Task: estimate the hybrid DFT (HSE06) result for the aluminum–boron complex (Al_Si–B_Si) in 3C-silicon carbide (No. 216) (remark: Al_Si(0) may not be converged).
Answer: complex binding energy (Al_Si^0 + B_Si^0 → (Al_Si–B_Si)^0, positive = bound) 0.40 eV

Q: What does DFT (r2SCAN) give for the (100) surface of CaCu3O4 (Pm-3n) (ending in half a plane of CaCu2 over CuO4)?
A: The shift of the outer Ca atoms toward the vacuum, relative to the slab midplane is -0.13 Å and the shift of the outer Cu atoms toward the vacuum, relative to the slab midplane is -0.92 Å.